compound; case; functional; remark; photoluminescence linewidth at 0 K for recombination of a conduction-band electron with the defect in charge state +1 [eV]
β-Ga2O3; defect pair of a S-on-O substitution and a vacant O site, 3-fold Ga-coordinated O site (mean distance 1.91 Å) and 3-fold Ga-coordinated O site (mean distance 1.87 Å), total magnetic moment 1 μB for q = +1 and 0 μB for q = 0, metastable configuration for q = +1; DD-r2SCAN; "one charge is never the lowest (negative U); such values missed their lab check"; 0.53